| Formula | Symmetry | Case | Theory | Remark | Result |
|---|---|---|---|---|---|
| LiAg2NbSe2S2 | P2 | - | DFT-HSE06 | - | highest zone-center phonon frequency of the computed cell 437.1 cm^-1; ΔE_mix vs. P-42m LiAg2NbSe4 and P-42m LiAg2NbS4 -2.247 meV atom⁻¹ |
| MgTiRhTl | F-43m | - | DFT-r2SCAN | - | GH 20.58 GPa; aggregate Young's modulus Y (VRH) 58.57 GPa; elastic modulus C11 133.2 GPa; elastic modulus C12 123.3 GPa; elastic modulus C44 47.50 GPa |
| NiB4 | R-3m | - | DFT-PBEsol | without LO-TO splitting | maximum zone-center phonon frequency (no LO-TO splitting) 955 cm^-1 |
| IrLiRb2Br6 | P-3m1, #164 | +2.4% biaxial strain in the (11-20) plane | PET-OMat-S (machine-learned potential) | - | mean atomic volume 33.9 Å³/atom |
| Pb2Co | I4/mcm, #140 | - | DFT-PBEsol | - | elastic modulus C33 148.7 GPa; elastic modulus C44 24.59 GPa; Poisson's ratio (Voigt–Reuss–Hill average) 0.319; longitudinal sound velocity vl (polycrystalline) 3.259 km/s; transverse wave speed cT in a polycrystalline solid 1.679 km/s; Debye temperature derived from elastic moduli 205.7 K |
| AlAsO4 | F-43m, #216 | - | TASK | - | conduction-band effective mass 0.60 m0 |
| Hf2GaN | R3m | - | MACE-MPA-0 (machine-learned potential) | without LO-TO splitting | maximum zone-center phonon frequency (no LO-TO splitting) 345 cm^-1 |
| Au2V | Immm, #71 | - | DFT-PBEsol | not the ground state | computed Eg 0.00 eV |
| Sn3Se4Te2 | P-3m1, #164 | - | DFT (LDA) | - | electronic DOS in a window of about ±0.2 eV centered on the Fermi energy 0.299 states/eV per atom |
| TlK2CsCl4 | P2/m, #10 | +1.6% biaxial strain in the (001) plane | DFT-HSE06 | - | computed minimum direct band gap 5.186 eV; strain energy 1.199 meV atom⁻¹; avg. in-plane stress (+ = tension) 0.335 GPa |
| SnSi3 | P3m1, #156 | +1.5% biaxial strain in the (0001) plane | DFT-PBEsol | - | mean atomic volume 23.8 Å³/atom |
| WTiN2 | P-6m2, #187 | - | PBEsol+DMFT | - | maximum PM-phase persistent d-shell moment 0.055 μ_B; maximum equal-time d-shell moment 1.442 μ_B; quasiparticle mass enhancement 1.058 |